{"formula": "CO on the (100) surface of rhodium", "xc": "rev-vdW-DF2", "minimum adsorbate–surface C–Rh distance [Å]": 2.02, "C–O bond distance in the adsorbate [Å]": 1.17}